Computed values

* V_Ga + 3 H near the Al<sub>2</sub>SiO<sub>5</sub>/GaN(0001) interface, 3.5 Å into the GaN from interface 1, the Ga face, (0001), of GaN against Al2SiO5: r²SCAN (remark: one site in one model; not checked against measurements) binding energy (positive if bound) relative to 3 free H atoms (charge 0 before and after) 14.00 eV, binding energy (positive if bound) relative to 3 free H atoms (Fermi level at the CBM of GaN) 11.28 eV
* Si vacancy with added 3 H near the interface of pseudomorphic Si0.75Ge0.25 on Si(001), 3.4 Å into the Si from interface 1: r²SCAN (remark: one site in one model; not checked against measurements) binding energy (positive if bound) relative to 3 free H atoms (charge +1 before and after) 9.11 eV, binding energy (positive if bound) relative to 3 free H atoms (charge -1 before and after) 8.98 eV, binding energy (positive if bound) relative to 3 free H atoms (Fermi level at mid-gap of Si0.75Ge0.25) 9.17 eV, binding energy (positive if bound) relative to 3 free H atoms (Fermi level at the CBM of Si0.75Ge0.25) 8.81 eV
* a Si vacancy with added 3 H near the interface of pseudomorphic Si0.5Ge0.5 on Si(001), 3.4 Å into the Si from interface 1: HSE (remark: one site in one model; the defect moves or rebonds away from this site; not checked against measurements) binding energy (positive if bound) relative to 3 free H atoms (charge -1 before and after) 8.83 eV